DFT results

Pt8In2P (P4/mmm), neutral phosphorus on the platinum site (site 3 of 3), 33-atom cell, chemical potentials of the pure elements by PET-MAD-S 1.6 (machine-learned potential) => defect formation energy 1.58 eV
Ti2Pt6CuAg3 (Cm) by rVV10 (remark: doubtful: it includes the strain energy of another functional's geometry) => energy of mixing from TiPt3Ag2 and TiPt3Cu2 in the Cmmm structure 14.42 meV/atom
Sn2PtS6 (R-3), sheet, 1 layer by rev-vdW-DF2 => energy of formation -0.47 eV/atom
Mg2PdSn2 (I4_1/amd), (001) facet, film thickness 9.8 Å by HISS (remark: doubtful: it includes the strain energy of another functional's geometry) => surface energy 0.87 J/m2
Au4Sn2Bi3 (C2/m) by r2SCAN+D3(BJ) => calculated band gap 0.00 eV
RuPtRh4Co2Al8 (P2/m) by GGA-PBEsol => calculated band gap 0.00 eV
IrF3 (R-3c), (10-10) facet, film thickness 7.1 Å by r2SCAN+rVV10 => electron affinity 5.94 eV
ScHfCo4 (F-43m) by DFT-LDA => density of states within about 0.4 eV of the Fermi level 1.270 states/eV per atom
ZrNiB4 (Cmmm) by TASK => density of states within about 0.4 eV of the Fermi level 0.276 states/eV per atom
SrNi2TeO6 (R3) by r²SCAN => calculated widest gap near the Fermi level 2.020 eV, calculated gap between filled and empty levels 2.020 eV
SrSiO3 (R-3m) by GGA-PBEsol => energy of formation -2.89 eV/atom; vs lab value: SrSiO3 (C2/c): formation enthalpy = -1633.9 kJ/mol (298 K)
ZrCoBC (P4/nmm), (100) surface, 8.4 Å film by HSE (remark: doubtful: it includes the strain energy of another functional's geometry) => surface energy 3.02 J/m2
Ti3AuN (Pm-3m), neutral Au vacancy, 35-atom cell by HSE => net spin moment of the cell 5.222 μB, largest spin moment on one atom 0.620 μB
Ta5Mo4 (I4/mmm), (110) facet, film thickness 6.8 Å by GGA-PBEsol => surface energy 2.94 J/m2
CrB-type VB, (100) facet, film thickness 4.5 Å by DFT-LDA => density of states within about 0.2 eV of the Fermi level 0.948 states/eV per atom
MoIr3Al2 (P4/mmm), (110) surface, 8.1 Å film by r2SCAN+SOC => density of states within about 0.2 eV of the Fermi level 0.603 states/eV per atom